Calculated properties

According to MACE-MPA-0 (machine-learned potential), ZrRuN2 in R-3m has a volume of 10.9 Å³ per atom. According to HSEsol, ordered Hf0.5Ti0.5S2 in P-4m2 has a calculated band gap of 0.99 eV. At the PBEsol level, VW in Cmmm (+1% equibiaxial strain in (001)) shows a calculated band gap of 0.00 eV. At the EAM (force field) level, TaW6 in Fmmm (-2% equibiaxial strain in (010)) shows an energy relative to the unstrained cell of 22.48 meV/atom and a mean in-plane stress, positive in tension of -11.62 GPa. At the PBEsol level, PdCo2Si6 in P-3m1 shows a volume of 13.5 Å³ per atom. According to PET-MAD-S 1.6 (machine-learned potential), Sn3SeTe2 in C2/m has a formation energy of -0.32 eV per atom. At the PBE level, a sheet of PbO (+1% biaxial strain in its plane) (remark: without LO-TO splitting) shows a highest zone-center phonon of 442 cm⁻¹. According to GFN1-xTB (tight binding), Ga5AlPAs5 in P3m1 (+1% [1-100] uniaxial strain) has a volume of 23.5 Å³ per atom.